Q: What does DFT-PBEsol give for the (11$\bar{2}$0) facet of SrHOCl (space group P6$_3$mc, No. 186) (6.2 Å film)?
A: The valence band maximum below the vacuum level is 5.7 eV.

Q: What does DFT-r2SCAN give for the (11$\bar{2}$0) facet of potassium vanadium selenide KVSe$_2$ (space group P6$_3$/mmc, No. 194) (5.2 Å film) (remark: doubtful: the cells may differ in a second way, such as a distortion that only some of them made, so their differences needn't come from the stated change)?
A: The valence band maximum below the vacuum level is 3.9 eV.

Q: What does DFT-HSE06 give for the (010) facet of Bi$_2$Te$_2$Se (space group P2$_1$/m, No. 11) (8.7 Å film)?
A: The valence band maximum below the vacuum level is 5.8 eV.

Q: What does DFT (LDA) give for the (10$\bar{1}$0) facet of hexagonal beryllium nitride (9.8 Å film)?
A: The valence band maximum below the vacuum level is 5.0 eV.

Task: estimate the DFT-r2SCAN result for the (100) surface of Pb4SnS5 (space group I4/m) (4.6 Å film).
Answer: valence band maximum below the vacuum level 4.5 eV

Task: estimate the DFT-HSE06 result for the (001) surface of AgGaOS (space group P21/c) (8.7 Å film).
Answer: valence band maximum below the vacuum level 6.9 eV

Task: estimate the HSEsol result for the (11-20) surface of Sr3Bi2 (space group P-3m1) (14.1 Å film).
Answer: valence band maximum below the vacuum level 3.5 eV

Task: estimate the DFT-PBEsol result for the (100) facet of Li$_2$CdSiS$_4$ (space group I$\bar{4}$, No. 82) (8.4 Å film).
Answer: valence band maximum below the vacuum level 5.5 eV

Task: estimate the vdW-DF2 result for the (100) surface of ZnTe (space group P42/mnm) (18.5 Å film).
Answer: valence band maximum below the vacuum level 5.5 eV
Experimentally, ZnTe (cubic) has an ionisation energy of 5.76 eV (298 K, photoelectric threshold).

Task: estimate the DFT-r2SCAN result for the (11$\bar{2}$0) facet of mercury lead oxide HgPbO$_3$ (space group R$\bar{3}$, No. 148) (5.8 Å film).
Answer: valence band maximum below the vacuum level 7.1 eV

Q: What does WC give for the (11$\bar{2}$0) facet of potassium manganese vanadium fluoride KMnVF$_6$ (space group P312, No. 149) (5.5 Å film)?
A: The valence band maximum below the vacuum level is 3.9 eV.

Task: estimate the HISS result for the (11$\bar{2}$0) facet of CaSnTeO$_6$ (space group P312, No. 149) (7.9 Å film).
Answer: valence band maximum below the vacuum level 8.7 eV

Task: estimate the r²SCAN+D3(BJ) result for a two-dimensional (2D) nanosheet of Ge$_2$PtSe$_2$Te$_2$ (space group C2/m, No. 12) (1 layer).
Answer: valence band maximum below the vacuum level 5.7 eV

Task: estimate the DFT-r2SCAN result for the (110) facet of gallium tin telluride Ga$_2$SnTe (space group I$\bar{4}$2d, No. 122) (8.7 Å film).
Answer: valence band maximum below the vacuum level 4.6 eV

Task: estimate the DFT-r2SCAN result for the (110) facet of Na-Ba-Hg-Bi compound NaBaHgBi (space group F$\bar{4}$3m, No. 216) (14.1 Å film).
Answer: valence band maximum below the vacuum level 3.4 eV

Q: What does HISS+SOC give for the (100) facet of aluminum hafnium niobium oxide AlHfNbO$_6$ (space group P4$_2$nm, No. 102) (4.7 Å film)?
A: The valence band maximum below the vacuum level is 9.4 eV.

Task: estimate the TASK result for the (100) surface of HfTiS4 (space group P21) (11.6 Å film).
Answer: valence band maximum below the vacuum level 6.3 eV

Task: estimate the r²SCAN+D3(BJ) result for the (100) facet of strontium arsenide SrAs (space group Immm, No. 71) (13.7 Å film).
Answer: valence band maximum below the vacuum level 2.8 eV

Task: estimate the SG4 result for the (100) facet of lutetium(III) telluride (space group Fddd, No. 70) (8.4 Å film).
Answer: valence band maximum below the vacuum level 4.9 eV

Task: estimate the optPBE-vdW result for the (010) surface of RbInP (space group C2/m) (10.4 Å film).
Answer: valence band maximum below the vacuum level 2.9 eV

Q: What does HSE03 give for the (001) facet of yttrium lutetium scandium oxide Y$_2$LuScO$_6$ (space group P2$_1$/c, No. 14) (8.6 Å film)?
A: The valence band maximum below the vacuum level is 6.3 eV.

Q: What does SG4 give for a two-dimensional (2D) nanosheet of SnTeS$_4$ (space group C2/m, No. 12) (5 layers) (remark: doubtful: the cell may not be fully relaxed)?
A: The valence band maximum below the vacuum level is 5.7 eV.

Task: estimate the DFT-HSE06 result for the (010) surface of GaNbO4 (space group P2/c) (16.7 Å film).
Answer: valence band maximum below the vacuum level 8.4 eV

Task: estimate the DFT-r2SCAN result for the (100) facet of InAl$_2$NP$_2$ (space group Imm2, No. 44) (7.5 Å film).
Answer: valence band maximum below the vacuum level 5.8 eV